Simulation summary

Q: What does TASK on r2SCAN geometries give for heavily Sb-doped 4H-SiC (P6_3mc) with 2.78% substitution on the Si sublattice (1.3×10²¹ cm⁻³) (neutral dopants periodically arranged on quasi-cubic sites (4 C neighbors, symmetry 3m), undoped lattice constants from r2SCAN, SOC omitted) (remark: the same calculation in HSE06 missed its lab check; another form is close in energy, and other methods may prefer it)?
A: The optical effective mass along c (undoped host with as many electrons in rigid bands) is 0.631 m_e and the optical effective mass perpendicular to c (undoped host with as many electrons in rigid bands) is 0.369 m_e.

Task: estimate the LAK on r2SCAN geometries result for ZnO:Y (P63mc, [Y] = 2.6×10²¹ cm⁻³, 6.25% of Zn sites) (neutral dopants in a periodic supercell, undoped r2SCAN lattice parameters, without SOC) (remark: the same calculation in HSE06 missed its lab check).
Answer: optical effective mass along c (undoped host with as many electrons in rigid bands) 0.567 m_e and optical effective mass perpendicular to c (undoped host with as many electrons in rigid bands) 0.586 m_e

Task: estimate the HSE06 on r2SCAN geometries result for Si3Ge (P-4m2) containing 1.5×10²¹ Bi atoms/cm³ in place of 4.17% of the Si atoms (ordered alloy, periodic array of neutral dopants, site beside 2 Si and 2 Ge, at the undoped r2SCAN lattice, site symmetry mm2, no spin-orbit coupling) (remark: this method missed its lab check; another form is close in energy, and other methods may prefer it).
Answer: optical effective mass along c (undoped host with as many electrons in rigid bands) 0.470 m_e and optical effective mass perpendicular to c (undoped host with as many electrons in rigid bands) 0.435 m_e

Q: What does TASK on r2SCAN+rVV10 geometries give for W-site-doped 2H-WS2 (P63/mmc) with an atomic ratio Nb/(W + Nb) of 3.12% (5.7×10²⁰ cm⁻³) (ordered uncharged dopants in a bulk layered crystal, r2SCAN+rVV10-optimized lattice of the undoped material, spin-orbit effects ignored) (remark: the same calculation in HSE06 missed its lab check)?
A: The optical effective mass along c (undoped host with as many holes in rigid bands) is 0.914 m_e and the optical effective mass perpendicular to c (undoped host with as many holes in rigid bands) is 0.675 m_e.